Computed values

| Crystal | Case | Theory | E$_{strained}$ − E$_{unstrained}$ [meV/atom] | ⟨σ$_{∥}$⟩ (tension positive) [GPa] |
|---|---|---|---|---|
| wurtzite SiC | +1.6% biaxial strain in the (11-20) plane | GFN1-xTB (tight binding) | 8.120 | 7.067 |